When NiPtSi₂ (Pmc2₁) is calculated with r2SCAN meta-GGA, the calculated band gap is 0.00 eV.
We ran PBE+U on Bi3MnNbO9 (P21) and found that its largest spin moment on one atom is 3.080 μB.